formula  space group  case  functional  bulk modulus [GPa]  observed
(CH6N3)(N3O4)  #2  -  r²SCAN+rVV10  21  -
Sc5Se2  C2/c  -  r2SCAN  69  -
zirconium oxysulfide  #198  -  r2SCAN  143  -
Rb2SnTe5 (rubidium tin telluride)  #140  -  r²SCAN+rVV10  20  -
SrAuO2 (strontium gold oxide)  #12  -  r2SCAN  92  -
NiO  Fm-3m  -  r²SCAN+U+rVV10  219  bulk modulus = 191 GPa
Mg5Te4S  #71  -  r2SCAN  53  -
intermetallic Fe5Pd7  #123  -  r2SCAN  179  -
LiMoO(PO4)  #2  -  r²SCAN+U  91  -
intermetallic Co7Zn  #187  -  r2SCAN  209  -
Zr2Al3C4  P63/mmc  -  r2SCAN  201  Zr2Al3C4 (P63mc): bulk modulus = 195 GPa (ceramic)
PbHg2O4 (lead mercury oxide)  #12  -  r2SCAN  94  -
intermetallic FeCo4Ni4  #164  -  r2SCAN  208  -
intermetallic CaTi2Ir2  #139  -  r2SCAN  137  -
SbPO2F6  #2  -  r²SCAN+rVV10  16  -
HoCrO3  Pnma  -  r2SCAN  214  -
CuSbS  Pnma  -  r²SCAN+rVV10  67  -
molybdenum iron boride  #127  -  r2SCAN  288  -
Fe5Co2  R-3m  -  r2SCAN  196  -
intermetallic CaLa3Pt2  #26  -  r2SCAN  51  -
V2Rh5Si (vanadium rhodium silicide)  #55  -  r2SCAN  251  -
intermetallic MnGa2  #123  -  r2SCAN  78  -
BiGeTe3  #162  -  r²SCAN+rVV10  24  -
K2NiH5 (potassium nickel hydride)  #123  -  r2SCAN  18  -
12R-Rb2LiFeF6  -  -  r²SCAN+U  46  -
intermetallic Pd7Ag3  #12  treated as non-magnetic  r2SCAN  157  -
chalcopyrite lithium aluminum telluride  -  -  r²SCAN+rVV10  32  -
Zn5Te4S  #156  -  r²SCAN+rVV10  55  -
MoNiP8 (molybdenum nickel phosphide)  #163  -  r2SCAN  146  -
Ra3In2O5F2  #139  -  r2SCAN  90  -
Zn3In2Te6  R3  -  r2SCAN  34  -
LiGdCl4 (lithium gadolinium chloride)  #88  -  r²SCAN+rVV10  44  -